First-principles data

compound  space group  functional  result
rhombohedral GaNTi6  #148  DFT (r2SCAN)  stiffness matrix element C15 -14.0 GPa
orthorhombic InSn2Te3  #71  r²SCAN+rVV10  stiffness matrix element C44 12.5 GPa; stiffness matrix element C55 45.3 GPa; stiffness matrix element C66 12.3 GPa